DFT results

When the reaction Si-H* + AlCl3 → Si-AlCl2* + HCl (ligand exchange on a hydrogen-ended surface) on Si(100)-(2×1), with one H on each dimer atom (1.18 nm² cell) is calculated with transition-state theory on ωB97M-V//r2SCAN+rVV10 (remark: not checked against measurements; the products lie above the transition state), the lg(k/s⁻¹), adsorbed state → TS, at 300 °C is -1.7 and the lg(k/s⁻¹), adsorbed state → TS, at 400 °C is 0.5.